{"formula": "MnFe2CoNi8", "sg": "P4/mmm", "case": "under uniaxial strain of -4.5% in the [001] direction", "xc": "LDA", "magnetization M [μ_B/atom]": 1.23}
{"formula": "2H-silver", "case": "biaxially strained by -3% in the (0001) plane, cell otherwise fixed", "xc": "revPBE+D3(BJ)", "remark": "without LO-TO splitting", "highest Γ-point phonon frequency [cm^-1]": 216}
{"formula": "TiSi3O8", "sg": "P3m1", "xc": "revPBE", "remark": "doubtful: it includes the strain energy of another functional's geometry", "formation enthalpy [eV/atom]": -2.71}
{"formula": "NbNiCuAl", "sg": "P4mm", "xc": "PBE", "ρ [g/cm^3]": 7.354, "avg. NN distance rNN [Å]": 2.553, "a-axis lattice constant [Å]": 2.823, "c [Å]": 6.862, "average Nb-site bond length (14 nearest neighbors) [Å]": 2.874}
{"formula": "Al4P3As", "sg": "I-42m", "xc": "rSCAN", "calculated minimum vertical band gap [eV]": 1.866}
{"formula": "WMoS4", "case": "sheet, +2% uniaxial strain in its plane, at right angles to a shortest lattice vector, other dimensions held", "xc": "PBE", "valence band maximum below the vacuum level [eV]": 5.71}
{"formula": "Al3B5N8", "sg": "Pmm2", "xc": "rev-vdW-DF2", "electron band mass [m_e]": 0.68}
{"formula": "LiAgCl2", "sg": "R-3m", "case": "-0.8% uniaxial strain along [1-100]", "xc": "PBEsol", "ΔE vs. the undeformed cell [meV/atom]": 0.129, "uniaxial stress (+ tensile, − compressive) [GPa]": -0.242}
{"formula": "BaSrZr2O6", "sg": "P4/mmm", "case": "+3.6% biaxial strain in the (001) plane", "xc": "rigid-ion Morse (force field)", "mean atomic volume [Å³/atom]": 15.4}
{"formula": "ZrSi6C7", "sg": "I-4m2", "xc": "GFN1-xTB (tight binding)", "remark": "doubtful", "harmonic average of the effective mass of holes over crystal directions [m_e]": 1.365}
{"formula": "InAl3O6", "sg": "Cm", "xc": "PBE", "electron band mass [m_e]": 0.34}
{"formula": "WS2", "case": "sheet", "xc": "LDA", "valence band maximum below the vacuum level [eV]": 6.05}